DFT results

r2SCAN+rVV10 run on Cu2HgSnTe4 in I-42m, Ni substituting for Sn, 1 in 4 (remark: doubtful: the moment doesn't fit the electron count, so bands are partly filled on this k-mesh) finished: calculated gap between the highest occupied and lowest unoccupied levels = 0.000 eV